Calculated properties

FeCoPdNi in #10, (001) biaxial strain, ε = -0.5% | AM05 | DOS near E$_{F}$ (about ±0.2 eV) 0.933 states/eV per atom | Fermi-surface average of v$_{F}$ 3.183 10⁵ m/s | spin polarization ratio near the Fermi energy -68.41 % | highest spin moment of any atom 2.800 μB
hafnium ditelluride in #186, (0001) biaxial strain, ε = -1.6% | r2SCAN+D3(BJ) | DOS near E$_{F}$ (about ±0.2 eV) 0.234 states/eV per atom | elastic strain energy 5.050 meV/atom | direction-averaged in-plane stress σ$_{ip}$ (positive for tension) -1.544 GPa